r²SCAN+U predicts that LiTiCl4 (I-4m2) has a V/N of 22.5 A^3/atom.

r²SCAN+rVV10 gives Cs2CaMgCl6 (Fm-3m) a V/N of 28.0 A^3/atom.

optB86b-vdW predicts that SbCl5·H2O (P1) has a formation enthalpy of -0.82 eV per atom.

r²SCAN+U predicts that K2FeIO6 (R-3m) has a computed VBM–CBM gap of 1.76 eV.